At the rev-vdW-DF2 level, an adlayer of tmeda on Al/Ni-terminated NiAl(110) (0.94 nm² cell, tmeda: tetramethylethylenediamine) shows a work function Φ at 1.1 nm⁻² of 3.01 eV, an average Bader charge per adsorbate at a coverage of 1.1 nm⁻² of -0.21 e, a work function Φ at 2.1 nm⁻² of 3.02 eV and an average Bader charge per adsorbate at a coverage of 2.1 nm⁻² of -0.14 e. According to PBEsol on rescaled r2SCAN geometries, a free-standing 0.47 nm diameter [100] nanowire of Au (space group Fm-3m) (4 atoms per repeat) (remark: this method missed its lab check on elements' work functions) has an electron work function of 5.26 eV. According to PBEsol on rescaled r2SCAN geometries, a free-standing 0.57 nm diameter [111] nanowire of IrAl (space group Pm-3m) (10 atoms per repeat, as Al5Ir5) (remark: this method missed its lab check on elements' work functions; counted from a Fermi level inside its gap) has an electron work function of 4.81 eV. At the RPBE//r2SCAN+rVV10 level, initially bare Cu(111), after adsorbing 27.3 F per nm² (0.66 nm² cell) (remark: a rebuilt layer, which a real surface needn't reach; r2SCAN+rVV10 missed its lab check on level shifts) shows an E$_{vac}$ − E$_{F}$ of 5.69 eV and a change in surface work function compared with the surface before modification of 1.03 eV. According to rev-vdW-DF2, the CH$_{3}$C overlayer on tetragonal MoSi$_{2}$(110) (mixed Mo/Si termination) (slab cell with a surface area of 1.25 nm²) has a work function Φ at 0.8 nm⁻² of 4.33 eV, an average Bader charge per adsorbate at a coverage of 0.8 nm⁻² of -1.62 e, a work function Φ at 3.2 nm⁻² of 4.05 eV, an average Bader charge per adsorbate at a coverage of 3.2 nm⁻² of -1.65 e, a work function Φ at 5.6 nm⁻² of 4.06 eV and an average Bader charge per adsorbate at a coverage of 5.6 nm⁻² of -1.62 e. According to r2SCAN+rVV10, pseudomorphic Cu on Ir(111) (2 monolayers) has a work function, φ of 4.48 eV, a shortest distance between the first layer and substrate Ir atoms of 2.62 Å, an atoms-in-molecules (AIM) charge per atom of the first layer of 0.16 e, a layer-resolved Hirshfeld spin moment per atom of the top layer, absolute value of 0.00 μ_B and a d-band centre of the outermost atomic layer, referenced to the Fermi energy of -2.38 eV. At the r2SCAN+rVV10 level, Al grown pseudomorphically on Au(110) (1-ML overlayer) (remark: includes a change of the substrate itself; a form with a torn or sheared substrate is lower) shows a work function, φ of 4.01 eV, a shortest distance between the first layer and substrate Au atoms of 2.57 Å, an atoms-in-molecules (AIM) charge per atom of the first layer of 1.69 e and a layer-resolved Hirshfeld spin moment per atom of the top layer, absolute value of 0.00 μ_B. At the rev-vdW-DF2 level, SiH adsorbed on W(110) (slab cell with a surface area of 1.14 nm²) shows a work function Φ at 7.9 nm⁻² of 4.48 eV, an average Bader charge per adsorbate at a coverage of 7.9 nm⁻² of -0.17 e, a work function Φ at 10.5 nm⁻² of 4.22 eV, an average Bader charge per adsorbate at a coverage of 10.5 nm⁻² of -0.13 e, a work function Φ at 12.3 nm⁻² of 3.92 eV and an average Bader charge per adsorbate at a coverage of 12.3 nm⁻² of -0.13 e.